rev-vdW-DF2 gives TiZrVS6 in P3m1 (on the lattice of HfZrVS6) a magnetic moment of 0.11 μB per atom.
LDA+U predicts that HTT NiLa2O4 (+3% uniaxial strain along [001]) (remark: not the ground state) has a magnetic moment of 0.29 μB per atom.
r2SCAN+rVV10 gives tetragonal Ni5Ag2 in I4/mmm a magnetic moment of 0.50 μB per atom.
DFT-PBEsol gives tetragonal Zn6CuMn in P4/mmm (+3% biaxial strain in the (001) plane) a magnetic moment of 0.37 μB per atom.